Calculations on As3 In5 P2(11-20) surface (R3m) (4.3 Å thick layer) with rev-vdW-DF2 (remark: doubtful: it includes the strain energy of another functional's geometry) yield a surface energy of 0.5 J/m².

With PBE, we obtain for fcc Ca(110) surface (Fm-3m) (13.5 Å thick layer) a density of states within about 0.2 eV of the Fermi level of 1.374 states/eV per atom.

With PBEsol, we obtain for a slab model of the (111) surface of Ag2 O1 (~11 Å thick, outermost O replaced by Se) a mean distance to the nearest neighbour of 2.095 Å, a height between the outermost atoms of 11.09 Å and a distance from a replaced site to the nearest atom of the rest of the film of 2.420 Å.

With PBE, we obtain for Se1 Te1 (P4/mmm) a volume of 28 Å³ per atom.

With optB86b-vdW, we obtain for a slab model of the (010) surface of Na1 O2 (~8 Å thick, outermost O replaced by S) (remark: doubtful) a density of states within about 0.2 eV of the Fermi level of 0.628 states/eV per atom.

With PBE, we obtain for neutral oxygen at an interstitial site in C2 Hf1 Zr1 (R-3m) (supercell of 28 atoms) a density of states within about 0.4 eV of the Fermi level of 0.164 states/eV per atom.

Calculations on Al1 N4 Sc3 (C2/m) with LDA yield an energy of formation of -2.1 eV per atom.

Calculations on a sheet of Bi4Sb2STe8 (C2/m) (1 layer) with r2SCAN yield an electron affinity of 4.4 eV.

Calculations on a 2D sheet of Ga1 In1 Se1 Te1 (Cm) (1-layer-thick film) with LDA (remark: doubtful) yield an electron affinity of 4.3 eV.

With PET-OMat-S (machine-learned potential), we obtain for As1 In2 Sb1 (P-4m2) a volume of 33 Å³ per atom.

Calculations on cadmium at the indium position in As1 Ga1 In1 Sb1 (R3m) (1 out of 7) with LDA (remark: doubtful) yield a density of states within about 0.4 eV of the Fermi level of 0.154 states/eV per atom.

Calculations on Ge1 Ni1 Pd1(100) surface (Pmn21) (7.8 Å thick layer) with r2SCAN yield a density of states within about 0.2 eV of the Fermi level of 0.585 states/eV per atom.

Calculations on neutral nitrogen at an interstitial site in C2 Ta1 Ti1 (R-3m) (supercell of 28 atoms) with PBE yield a density of states within about 0.4 eV of the Fermi level of 0.276 states/eV per atom.

Calculations on phosphorus at the sulfur position (6-fold site) in a sheet of Bi2 Ge1 S2 Te2 (1 out of 8) with PET-OMat-S (machine-learned potential) yield a substitution energy of 1.1 eV.

Calculations on Mg1 S4 Zn3 (P-43m) with PET-OMat-S (machine-learned potential) yield a volume of 21 Å³ per atom.

With r2SCAN+D3(BJ)-ATM, we obtain for Al2 Ca3 Ga1 Sb1(100) surface (Imm2) (6.5 Å thick layer) a work function of 3.6 eV.

Calculations on a neutral sodium-site vacancy in In1 Na1 O2 (R-3m) (28-atom supercell, referenced to the pure elements) with PBEsol yield a defect formation energy of 4.2 eV.

With r2SCAN+rVV10, we obtain for a neutral hafnium-site vacancy in C4 Hf1 Nb1 Ta2 (Cmmm) (32-atom supercell, referenced to the pure elements) (remark: doubtful: it includes the strain energy of another functional's geometry) a defect formation energy of 5.7 eV.

Calculations on a neutral Ta vacancy in WC-type TaC (P-6m2) (36-atom cell) with LDA yield a density of states within about 0.4 eV of the Fermi level of 0.570 states/eV per atom.

With PBE, we obtain for the (11-20) surface of Al2PAs (P3m1) (7.9 Å film) an electron affinity of 3.8 eV.

Calculations on bismuth at the selenium position (next to 3 Ge) in a sheet of Ge1 Sb2 Se4 (1 out of 16) with PBEsol yield a substitution energy of 1.2 eV.

With PBE+D3(BJ), we obtain for a 2D sheet of Cl1 Cu1 P1 Sb1 (P3m1) (thickness of 4 layers) (remark: doubtful) a work function of 6.3 eV.

Calculations on bismuth at the phosphorus position in As3 P1 (R-3m) (1 out of 8) with PBEsol yield a lattice constant a of 7.495 Å, a lattice constant c of 10.12 Å, a mean distance from the doped site to its 3 nearest neighbours of 2.753 Å and a change in volume per atom of 2.888 %.

With PBEsol, we obtain for Ge2 Ni1 Ru1 (P4/mmm) a lowest optical phonon at the zone centre (negative if imaginary) of 105.2 cm⁻¹.